DFT results

At the PBE level, Na2LaYO4 [#12] (uniaxial strain ∥ [100]: -3%, transverse dimensions constant) shows a hole effective mass (harmonic mean over directions) of 1.496 m_0, an energy difference ΔE with respect to the unstrained lattice of 4.516 meV per atom and an axial stress under uniaxial loading (tensile positive) of -3.069 GPa.
According to PBE, BaPbF2Br2 [#166] (remark: doubtful) has a hole effective mass (harmonic mean over directions) of 2.662 m_0.
At the PBEsol level, GaAs [#216] (in the unit cell of GaP) shows a hole effective mass (harmonic mean over directions) of 0.143 m_0. Measurements on unstrained GaAs (F-43m) find a hole mass of 0.5 m_e (298 K).
At the PBEsol level, Ba2CaTi3O9 [#38] (biaxially strained by +1.5% in the (001) plane, cell otherwise fixed) shows a hole effective mass (harmonic mean over directions) of 1.275 m_0.
According to AM05, MgO [Fm-3m] has a hole effective mass (harmonic mean over directions) of 0.844 m_0.
At the PBEsol level, ordered Ta0.25Nb0.75N [#5] (under +0.75% shear between [100] and [001]) (remark: doubtful: the k-points may have missed a band edge, or a crossing of bands) shows a hole effective mass (harmonic mean over directions) of 0.816 m_0.
At the r2SCAN level, Pb3ZrTi2O9 [#6] (-1.5% uniaxial strain parallel to [010]) (remark: doubtful) shows a hole effective mass (harmonic mean over directions) of 0.567 m_0.
At the AM05 level, Zn3SeTe2 [#20] shows a hole effective mass (harmonic mean over directions) of 0.204 m_0.
According to PBEsol, B3PAsSb [#44] has a hole effective mass (harmonic mean over directions) of 0.239 m_0.
At the GFN1-xTB (tight binding) level, 3R-MoSSe (-2% uniaxial strain parallel to [11-20]) shows a hole effective mass (harmonic mean over directions) of 1.173 m_0, an energy difference ΔE with respect to the unstrained lattice of 3.132 meV per atom and an axial stress under uniaxial loading (tensile positive) of -2.774 GPa.
According to PBEsol, Be3CdS3Se [#160] has a hole effective mass (harmonic mean over directions) of 0.457 m_0, a Hill-averaged shear modulus GH of 40.81 GPa, a VRH-averaged elastic modulus E of 104.3 GPa, a stiffness matrix element C11 of 132.3 GPa and a stiffness matrix element C12 of 43.88 GPa.
According to PBE+D3(BJ), CdHgPCl [Pmm2] (remark: doubtful) has a hole effective mass (harmonic mean over directions) of 0.477 m_0.
According to PBEsol+D3(BJ), ordered Mg0.5Zn0.5Cl2 [#65] has a hole effective mass (harmonic mean over directions) of 1.323 m_0.
According to PBEsol, BaPb2As2O8 [#1] ((010) in-plane biaxial strain of -1%) has a hole effective mass (harmonic mean over directions) of 1.629 m_0, an energy difference ΔE with respect to the unstrained lattice of 1.183 meV per atom and an average in-plane stress (σxx + σyy)/2 (tensile > 0) of -1.094 GPa.
At the rVV10 level, α-SnS [Pnma] (remark: doubtful) shows a hole effective mass (harmonic mean over directions) of 0.409 m_0. Measurements on it find a hole mass of 0.95 m_e (orthorhombic, density-of-states).
At the RPBE+D3 level, ordered In0.5Al0.5N [#156] shows a hole effective mass (harmonic mean over directions) of 0.441 m_0.
According to r2SCAN, cubic PbHfO3 [#221] (remark: doubtful) has a hole effective mass (harmonic mean over directions) of 0.503 m_0.
According to PBEsol, CdSc2O4 [#227] (remark: doubtful) has a hole effective mass (harmonic mean over directions) of 0.861 m_0.
According to TASK, WHfSi2O8 [#44] (remark: doubtful) has a hole effective mass (harmonic mean over directions) of 3.716 m_0.
According to LDA, W4Se5Te3 [P3m1] has a hole effective mass (harmonic mean over directions) of 1.125 m_0.
At the PBE level, Mg3S2Te [#156] shows a hole effective mass (harmonic mean over directions) of 0.459 m_0, a Hill-averaged shear modulus GH of 16.55 GPa, a VRH-averaged elastic modulus E of 44.28 GPa, a stiffness matrix element C11 of 72.94 GPa and a stiffness matrix element C12 of 33.03 GPa.
At the PW91 level, Sn2Ge2SeTe3 [Cm] (remark: doubtful: the gap is so narrow that the bands may be inverted) shows a hole effective mass (harmonic mean over directions) of 0.354 m_0.
According to PBE, In3Al2BN6 [#8] (remark: doubtful) has a hole effective mass (harmonic mean over directions) of 0.460 m_0.
At the PBE level, GeSi2O6 [#5] (+2% uniaxial strain parallel to [001]) (remark: doubtful) shows a hole effective mass (harmonic mean over directions) of 3.522 m_0.
At the PBE+D3(BJ) level, ordered In0.75Ga0.25Se0.75S0.25 [#156] shows a hole effective mass (harmonic mean over directions) of 0.152 m_0, a Hill-averaged shear modulus GH of 16.75 GPa, a VRH-averaged elastic modulus E of 42.05 GPa, a stiffness matrix element C11 of 71.58 GPa and a stiffness matrix element C12 of 23.20 GPa.
According to PBE, Sc4YAlN6 [#5] has a hole effective mass (harmonic mean over directions) of 0.388 m_0, a Hill-averaged shear modulus GH of 135.2 GPa and a VRH-averaged elastic modulus E of 328.3 GPa.
According to r2SCAN, Ba2HfZrO6 [Fm-3m] (at 3 GPa) (remark: doubtful) has a hole effective mass (harmonic mean over directions) of 1.246 m_0.
According to PBEsol, SrZrCO [#156] has a hole effective mass (harmonic mean over directions) of 1.548 m_0.
According to LDA, Pb2TiSnO6 [#87] (biaxially strained by +1% in the (110) plane, cell otherwise fixed) (remark: doubtful) has a hole effective mass (harmonic mean over directions) of 0.592 m_0.
At the PBEsol level, ordered In0.6Ga0.4P0.8As0.2 [#44] shows a hole effective mass (harmonic mean over directions) of 0.119 m_0.
At the LDA level, B6N5As [#155] shows a hole effective mass (harmonic mean over directions) of 0.442 m_0.
At the PBEsol level, BaFCl [P4/nmm] (-1% biaxial strain in the (100) plane) shows a hole effective mass (harmonic mean over directions) of 1.354 m_0, an energy difference ΔE with respect to the unstrained lattice of 1.465 meV per atom and an average in-plane stress (σxx + σyy)/2 (tensile > 0) of -0.871 GPa.